{"compound": "Hf(OiPr)4 adsorbed on Si(100)-(2×1), with one H on each dimer atom", "system": "non-dissociative adsorption, θ = 0.42 nm⁻²", "method": "r²SCAN+rVV10", "net QTAIM charge of the adsorbate [e]": -0.03, "adsorbate-induced shift of the vacuum level [eV]": -0.32}
{"compound": "Ti on free-standing pristine graphene under +6% biaxial strain (tensile)", "method": "r²SCAN+rVV10", "remark": "not checked against measurements", "cross-layer diffusion barrier starting at the landing site [eV]": 4.39}
{"compound": "t-Hf0.5Zr0.5O2:Ga (P42/nmc) with 6.25% Ga on the cation sublattice and 1.56% charge-compensating V_O on the O sublattice", "system": "epitaxially strained to the (111) plane of the polar phase at 0% biaxial strain, in its own lowest-energy orientation, single Hf15Zr15Ga2O63 SQS", "method": "DFT (r2SCAN)", "remark": "not checked against measurements; the tetragonal cell is distorted, and is tetragonal only on average", "calculated electronic band gap (counting any defect levels) [eV]": 4.65}
{"compound": "bare Mo(110)", "system": "O atom (bonded to H and C, and to Mo of the surface) of intact adsorbed MeOH, coverage 0.89 per nm²", "method": "RPBE ΔSCF on r²SCAN+rVV10 geometries", "remark": "not checked against measurements; at best metastable, as a reacted form is lower", "core-level O 1s binding-energy shift (relative to O bonded to H and C in gaseous MeOH, after adding the adsorbate-free surface's work function) [eV]": -1.18}
{"compound": "gaseous TiCp(NEt2)3", "method": "PBE0-D3(BJ)", "minimum Ti-C distance from the central atom to a ligand [Å]": 2.406, "longest Ti-C bond length, centre to ligand [Å]": 2.433, "minimum Ti-N distance from the central atom to a ligand [Å]": 1.919, "longest Ti-N bond length, centre to ligand [Å]": 1.935, "intrinsic atomic orbital partial charge on the central titanium [e]": 1.30, "Bader charge of the central Ti atom [e]": 2.04}
{"compound": "O-site N in amorphous Ga-Zn mixed oxide ([Ga]:[Zn] = 1:2)", "system": "O site, originally CN = 4 with r(O–Zn) = 1.96, 1.97, 1.99, 2.00 Å", "method": "HISS", "remark": "a learned potential made the glass; not checked against measurements, and a related check on crystals missed; a single hole may be bound too weakly; one site in one model", "(0/1+) CTL below the CBM [eV]": 2.52, "(1−/0) CTL below the CBM [eV]": 1.23, "(0/1+) CTL above the VBM [eV]": 1.30, "(1−/0) CTL above the VBM [eV]": 2.59}
{"compound": "anion-substituted WZ ZnO ([S] = 4.17% of anions)", "system": "no external stress, supercell composition Zn48O46S2", "method": "DFT (r2SCAN)", "remark": "not checked against measurements", "κ⊥ (static, perpendicular to c, fixed strain)": 8.94, "static relative permittivity εr along c at constant strain": 9.85}
{"compound": "cubic hafnium(III) nitride", "space_group": "Fm-3m", "system": "vacancy-mediated Au diffusion, occupying the N lattice site, associated with a missing N atom", "method": "RPBE on r²SCAN geometries", "remark": "the same calculation in r2SCAN missed its lab check", "activation energy of diffusion at a fixed vacancy concentration [eV]": 3.09}